Calculated properties

crystal	system	theory	remark	result
amorphous Al2O3 surface at a coverage of 7.2 OH per nm²	Si atom (in I3Si; bonded to 3 I, and to O of the surface) of reacted SiI4 (split into I3Si (on O) and I (with no bond to the surface)), adsorbed at a surface density of 0.90 × 10¹⁴ per cm²	r²SCAN ΔSCF on r²SCAN+rVV10 geometries	not checked against measurements; one small patch, and a learned potential made the glass; the surface is metastable, as it has a lower form; other products may be lower	Si 2p3/2 CLS relative to Si coordinated to 4 I in an isolated SiI4 molecule -0.97 eV; initial-state contribution to the silicon 2p3/2 chemical shift from silicon with 4 bonded iodine neighbours in SiI4 vapour -0.43 eV; core-hole screening part of the Si 2p3/2 CLS relative to Si coordinated to 4 I in an isolated SiI4 molecule -0.54 eV
Mo((CH3)3CNH)(NH2) adsorbed on Mo/N-terminated β-Mo2N(001)	-	rev-vdW-DF2	the program warned about an electronic state	Bader charge on the adsorbate (net) -0.41 e; ΔΦ (after minus before adsorption) at one adsorbate per 1.08 nm² -0.90 eV; highest harmonic wavenumber of the adsorbate 3411 cm⁻¹
ytterbium-doped ZrO2 in the polar Pca2_1 phase, Yb on 12.5% of cation sites with compensating V_O on 3.12% of O sites	unstressed, one Zr28Yb4O62 special quasi-random structure, single-domain, long axis labelled 1, positive 3 along the polarization relative to the fluorite parent phase	r²SCAN+rVV10	not checked against measurements; uncertain, as one strain is very soft	piezo coefficient d31 -4.1 pm/V; piezo coefficient d32 -4.7 pm/V; piezo coefficient d15 -18.2 pm/V; piezo coefficient d24 56.0 pm/V
2H-MoSe2 (P63/mmc) with As on 6.25% of the Se sites (2.0×10²¹ cm⁻³)	bulk layered crystal, periodic array of neutral dopants, at the undoped r2SCAN+rVV10 lattice, no spin-orbit coupling	HSE06 on r²SCAN+rVV10 geometries	this method missed its lab check	optical mass m_opt of the pristine host in the rigid-band approximation (RBA) at equivalent hole doping 0.971 m_e; bare plasma energy for the same number of holes in the rigid bands of the undoped host 1.69 eV